DFT (PBE) run on Mo2Co3Ni3 (space group P4mm) finished: mass per unit volume = 9.604 g cm⁻³, mean distance to the closest neighbouring atom = 2.528 Å, lattice constant a = 3.608 Å, c-axis lattice parameter = 7.238 Å, ⟨dNN⟩ (Mo site, 12-fold coordination) = 2.554 Å
DFT (r2SCAN) run on cubic Cd2LiGe (space group F-43m), under 1.5 GPa finished: lattice constant a = 6.721 Å, mass per unit volume = 6.659 g cm⁻³, mean distance to the closest neighbouring atom = 2.910 Å, minimum first-shell coordination distance d_min of Li = 2.910 Å, maximum distance from Li to its first-shell neighbors = 2.910 Å, relative volume variation = -2.669 %